DFT results

- beta-KSiH3: HSE06 energy of formation -0.15 eV/atom
- CaZnTeSe (#156): r2SCAN+rVV10 energy of formation -1.29 eV/atom
- GeSiTe3 (#162): r2SCAN energy of formation -0.06 eV/atom
- Cu2ZnGeTe2S2 (#1): HSE06 energy of formation -0.41 eV/atom
- Ag3TiTe4 (P-43m): r2SCAN+rVV10 energy of formation -0.28 eV/atom
- La2Cu4Zn5 (#69): r2SCAN energy of formation -0.28 eV/atom
- Bi3SbTe2 (#15): r2SCAN+rVV10 energy of formation -0.05 eV/atom
- Be2Ge2As3P (#5): r2SCAN+rVV10 energy of formation -0.26 eV/atom